DFT results

Crystal; Space group; Method; Result
Ba2PbYCu3O7; Cm; r2SCAN shifted to the HSE06 gap; "refractive index at long wavelengths 2.28; electronic permittivity 5.20; refractive index at 589 nm 2.44; birefringence at long wavelengths 0.284; birefringence at 589 nm 0.419; onset of direct absorption at 1 per μm 3.05 eV"
monoclinic KPb2UCl8; No. 10; r2SCAN+U shifted to the HSE06 gap; "refractive index at long wavelengths 1.84; electronic permittivity 3.38; refractive index at 589 nm 1.92; birefringence at long wavelengths 0.053; birefringence at 589 nm 0.064; onset of direct absorption at 1 per μm 2.53 eV"
rhombohedral Ba3ZnO4; No. 167; r2SCAN shifted to the HSE06 gap; "refractive index at long wavelengths 1.95; electronic permittivity 3.79; refractive index at 589 nm 1.99; birefringence at long wavelengths 0.019; birefringence at 589 nm 0.018; Abbe number 27"
monoclinic Na2La2PaSe6; No. 12; r2SCAN+rVV10 shifted to the HSE06 gap; "refractive index at long wavelengths 2.28; electronic permittivity 5.21; refractive index at 589 nm 2.54; birefringence at long wavelengths 0.184; birefringence at 589 nm 0.377; onset of direct absorption at 1 per μm 2.11 eV"
monoclinic NH4VP2O7; No. 14; r2SCAN+U shifted to the HSE06 gap; "refractive index at long wavelengths 1.65; electronic permittivity 2.71; refractive index at 589 nm 1.67; birefringence at long wavelengths 0.049; birefringence at 589 nm 0.058; Abbe number 38"
tetragonal SrMg30FeO32; No. 123; r2SCAN+U shifted to the HSE06 gap; "refractive index at long wavelengths 1.74; electronic permittivity 3.02; refractive index at 589 nm 1.76; birefringence at long wavelengths 0.002; birefringence at 589 nm 0.003; Abbe number 53"
PmSnSbO6; P-31c; r2SCAN shifted to the HSE06 gap; "refractive index at long wavelengths 1.87; electronic permittivity 3.49; refractive index at 589 nm 1.90; birefringence at long wavelengths 0.038; birefringence at 589 nm 0.039; Abbe number 46"
Zn2(O2)F4; C2/m; r2SCAN+rVV10 shifted to the HSE06 gap; "refractive index at long wavelengths 1.48; electronic permittivity 2.18; refractive index at 589 nm 1.49; birefringence at long wavelengths 0.066; birefringence at 589 nm 0.068; Abbe number 65"
monoclinic Sr2UPuO6; No. 14; r2SCAN+U shifted to the HSE06 gap; "refractive index at long wavelengths 2.08; electronic permittivity 4.34; refractive index at 589 nm 2.22; birefringence at long wavelengths 0.021; birefringence at 589 nm 0.046; onset of direct absorption at 1 per μm 2.59 eV"
triclinic LiAg4F7; No. 1; r2SCAN shifted to the HSE06 gap; "refractive index at long wavelengths 2.27; electronic permittivity 5.14; refractive index at 589 nm 3.51; birefringence at long wavelengths 0.739; birefringence at 589 nm 3.523; onset of direct absorption at 1 per μm 1.76 eV"
orthorhombic Lu5Y3O12; No. 24; r2SCAN shifted to the HSE06 gap; "refractive index at long wavelengths 1.91; electronic permittivity 3.66; refractive index at 589 nm 1.94; birefringence at long wavelengths 0.002; birefringence at 589 nm 0.002; Abbe number 47"
K3TaF8; P63mc; r2SCAN shifted to the HSE06 gap; "refractive index at long wavelengths 1.48; electronic permittivity 2.18; refractive index at 589 nm 1.48; birefringence at long wavelengths 0.007; birefringence at 589 nm 0.007; Abbe number 84"